Simulation summary

## GaN, substitutional manganese on the gallium site next to substitutional phosphorus on the nitrogen site, charge 0, spin 2, about C3v symmetry, nucleus: Mn with 3 N at 1.99 Å and 1 P at 2.24 Å, part of the defect and with the most spin
PBEsol on HSE06 geometries results
remark: not checked against measurements
manganese-55 quadrupolar coupling constant: 122 MHz